First-principles data

Q: What does CCSD(T) with measured sublimation enthalpies and rev-vdW-DF2's formation energy of the solid give for the reaction Ni(acac)2(g) + SiH3CH3(g) → NiSi(s) + 2 Hacac(g) + 1/5 CH2CCHCCH(g) + 8/5 H2(g) (Hacac: acetylacetone (enol), acac: acetylacetonate)?
A: The heat of reaction at 298 K (ΔH) is 0.08 eV.

Q: What does r²SCAN+rVV10 give for the reaction InMe3 → InMe2* + Me* (dissociative adsorption) on unpassivated Al(111) surface (1.10 nm² cell)?
A: The R(In-C) in the transition-state geometry, bond broken is 2.29 angstrom and the lower bound on the imaginary frequency of the transition state is 122 cm-1.